{"compound": "GeSe", "space_group": "P63mc, #186", "system": "pressure: 2 GPa", "method": "PET-OMat-S (machine-learned potential)", "enthalpy relative to the rock-salt phase [meV atom⁻¹]": 153.9}
{"compound": "BaSe", "space_group": "P63/mmc, #194", "system": "P = 0.5 GPa, initial structure: wurtzite", "method": "r2SCAN+D3(BJ)", "enthalpy relative to the rock-salt phase [meV atom⁻¹]": 194.3}
{"compound": "WC-type VN", "space_group": "P-6m2", "system": "at 9 GPa", "method": "DFT (r2SCAN)", "remark": "doubtful: it includes the strain energy of another functional's geometry", "enthalpy relative to the rock-salt phase [meV atom⁻¹]": -229.4}